First-principles data

[TM] Ga2SiTe [I-42d]: CBM effective mass = 0.33 mₑ
[r2SCAN+D3(BJ)] Ga2CdSiO6 [P-3m1]: CBM effective mass = 0.28 mₑ
[PBEsol+D3(BJ)] zinc silicon nitride (ZnSiN2) [R-3m], +0.8% uniaxial strain along [0001]: CBM effective mass = 0.45 mₑ
[r2SCAN] SnZnLi2STe3 [Cm]: CBM effective mass = 0.26 mₑ
[optB88-vdW] Ba2CdO3 [P-3m1]: CBM effective mass = 0.35 mₑ
[WC] LiAlS2 [P63/mmc]: CBM effective mass = 0.50 mₑ
[PBEsol] Al2InScN4 [P-4m2]: CBM effective mass = 0.27 mₑ
[r2SCAN+D4] LiLuC2O6 [R-3]: CBM effective mass = 1.04 mₑ
[PBEsol] AsTeS [C2/m] (remark: doubtful: the gap is so narrow that the bands may be inverted): CBM effective mass = 0.25 mₑ
[PBEsol] CuSrLiCl6 [P312] (remark: doubtful: the gap is so narrow that the bands may be inverted): CBM effective mass = 2.29 mₑ
[r2SCAN+D3(BJ)] SnSi3S4Te4 [P1]: CBM effective mass = 1.00 mₑ
[r2SCAN-L] Zn3HgS2Se2 [Cmm2]: CBM effective mass = 0.11 mₑ